Calculated properties

InAlPSb (P3m1) ((11-20)-plane biaxial strain: +1.5%) was studied in PET-OMAD-S (machine-learned potential) (remark: without LO-TO splitting), where its highest Γ-point phonon frequency equals 386 cm-1.
Within HSE, Hg3STe2 (P3m1) (-0.75% [0001] uniaxial strain) is found to have a calculated energy band gap of 0.0 eV.
Ti4CN3 (Pm-3m) (at a pressure of 10 GPa) was studied in r²SCAN, where its frequency of the lowest Γ-point optical mode (negative values denote imaginary frequencies) equals 288.6 cm-1.
Within HSE, vanadium disulfide (VS2) (P63mc) (at the lattice parameters of SnS2) is found to have a maximum atom-resolved spin moment of 1.253 μB.